MnPdPtNi (Pmmm, no. 47) by vdW-DF2 -> net spin moment 1.16 μB/atom